{"formula": "Ba-Ir-Pd-In compound BaIrPdIn2", "sg": "Cmme", "case": "Zn_In (5-fold site), 1 in 12", "xc": "DFT-r2SCAN", "density of states within about 0.4 eV of the Fermi level [states/eV per atom]": 0.500}
{"formula": "Ta4SnC2As", "sg": "P-6m2", "case": "Hf substituting for Ta (site 1 of 2), 1 in 16", "xc": "r2SCAN+SOC", "density of states within about 0.4 eV of the Fermi level [states/eV per atom]": 0.372}
{"formula": "Ca2TiRh4As3", "sg": "P-4m2", "case": "neutral Ca interstitial, 30-atom cell", "xc": "r2SCAN+SOC", "density of states within about 0.4 eV of the Fermi level [states/eV per atom]": 0.525}
{"formula": "Nb-Rh-Au compound Nb6RhAu", "sg": "Pm-3", "case": "vanadium-on-niobium substitution, 1 in 24", "xc": "DFT-r2SCAN", "density of states within about 0.4 eV of the Fermi level [states/eV per atom]": 0.977}
{"formula": "hafnium zirconium titanium nitride (HfZr2Ti4N7)", "sg": "R3m", "case": "O_N (site 4 of 7), 14.3% O", "xc": "DFT-r2SCAN", "density of states within about 0.4 eV of the Fermi level [states/eV per atom]": 0.411}
{"formula": "BaIn6AlGa", "sg": "P4mm", "xc": "DFT-PBEsol", "density of states within about 0.4 eV of the Fermi level [states/eV per atom]": 0.481, "highest zone-centre vibration of the computed cell [cm⁻¹]": 270.4}
{"formula": "Ba-Cu-Zn-Al compound BaCuZnAl", "sg": "R3m", "case": "Si_Al, 1 in 8", "xc": "DFT-r2SCAN", "density of states within about 0.4 eV of the Fermi level [states/eV per atom]": 0.524}
{"formula": "Fe-Co-Ni compound Fe3Co3Ni4", "sg": "P3m1", "xc": "WC", "density of states within about 0.4 eV of the Fermi level [states/eV per atom]": 1.152, "spin polarisation near the Fermi level [%]": -35.50, "largest spin moment on one atom [μB]": 2.331}
{"formula": "V3Ni", "sg": "Pm-3n", "xc": "DFT-HSE06", "density of states within about 0.4 eV of the Fermi level [states/eV per atom]": 0.825}
{"formula": "La6BiSb3Te2", "sg": "P-1", "case": "Y_La (next to 1 Bi, 3 Sb and 2 Te), 1 in 18", "xc": "DFT-HSE06", "density of states within about 0.4 eV of the Fermi level [states/eV per atom]": 0.304}
{"formula": "Hf-Ga-Bi compound Hf6GaBi2", "sg": "P-62m", "xc": "MN12-SX", "density of states within about 0.4 eV of the Fermi level [states/eV per atom]": 0.266}
{"formula": "Sr-Pd-Ga compound Sr2PdGa10", "sg": "I4/mmm", "case": "Ba_Sr, 1 in 4", "xc": "BEEF-vdW", "density of states within about 0.4 eV of the Fermi level [states/eV per atom]": 0.303}